Calculated properties

DFT (LDA) run on SnSSe (Se-Sn-S from the top) on ZrSe2 halfway between AbC AbC and AbC BcA stacking, stacking listed bottom to top, anions in uppercase, layers strained to a common in-plane lattice constant (remark: not checked against measurements; rough, as the gap is nearly or fully closed) finished: interlayer sliding energy measured from the AbC AbC registry = 38.99 meV per unit cell, vertical distance between the nearest atomic planes of adjacent layers = 2.917 Å, electrostatic potential of the top vacuum region relative to the bottom one = 192.5 mV
rev-vdW-DF2 run on ZrSSe on ZrSe2 with the S plane at the interface (S-Zr-Se upward), AbC BcA stacking, stacking listed bottom to top, anions in uppercase, layers strained to a common in-plane lattice constant (remark: not checked against measurements; sensitive to the choice of valence shells) finished: interlayer sliding energy measured from the AbC AbC registry = 32.54 meV per unit cell, vertical distance between the nearest atomic planes of adjacent layers = 3.106 Å
r2SCAN+rVV10 run on parallel bilayer of CdI2-type CaBr2 with its upper layer shifted 5/6 of the cell's long diagonal from AbC CaB stacking, ABC notation read from the bottom, anion planes capitalized, AbC AbC reached at 1/3 (remark: not checked against measurements) finished: interlayer sliding energy measured from the AbC AbC registry = 40.61 meV per unit cell, vertical distance between the nearest atomic planes of adjacent layers = 3.618 Å
rev-vdW-DF2 run on a bilayer of HfSSe (S-Hf-Se from the bottom) on HfS2 midway between AbC AbC and AbC BcA stacking, sites lettered from the bottom, anions in capitals, strained to a common lattice (remark: not checked against measurements; sensitive to the choice of valence shells) finished: interlayer sliding energy measured from the AbC AbC registry = 26.06 meV per unit cell, vertical distance between the nearest atomic planes of adjacent layers = 3.103 Å
r2SCAN+rVV10 run on bilayer of BiTeBr (Br-Bi-Te from the bottom) on BiTeBr (Te-Bi-Br from the bottom) with its upper layer shifted 7/12 of the cell's long diagonal from AbC CaB stacking, ABC notation read from the bottom, anion planes capitalized, AbC AbC reached at 1/3 (remark: not checked against measurements) finished: interlayer sliding energy measured from the AbC AbC registry = 9.90 meV per unit cell, vertical distance between the nearest atomic planes of adjacent layers = 3.078 Å
r2SCAN+rVV10 run on SnSSe/ZrS2 stack with the upper layer slid 5/6 of the long diagonal away from AbC CaB stacking, SnSSe uppermost in Se-Sn-S order from the bottom, heterostructure strained to a common lattice, labels start at the bottom plane, capital letters mark anions, AbC AbC stacking sits at 1/3 (remark: not checked against measurements) finished: interlayer sliding energy measured from the AbC AbC registry = 46.41 meV per unit cell, vertical distance between the nearest atomic planes of adjacent layers = 3.452 Å, electrostatic potential of the top vacuum region relative to the bottom one = -226.0 mV
r2SCAN+rVV10 run on parallel bilayer of MgCl2 on HfS2 in AbC CaB stacking, stacking listed bottom to top, anions in uppercase, layers strained to a common in-plane lattice constant (remark: not checked against measurements) finished: interlayer sliding energy measured from the AbC AbC registry = 55.50 meV per unit cell, vertical distance between the nearest atomic planes of adjacent layers = 3.664 Å, electrostatic potential of the top vacuum region relative to the bottom one = 80.2 mV
HSE06-D3(BJ) on r2SCAN+rVV10 geometries run on SnSSe on HfSe2 with the Se plane at the interface (Se-Sn-S upward), AbC BcA stacking, stacking listed bottom to top, anions in uppercase, layers strained to a common in-plane lattice constant (remark: not checked against measurements; sensitive to the layer spacing, which this method didn't relax) finished: interlayer sliding energy measured from the AbC AbC registry = 21.64 meV per unit cell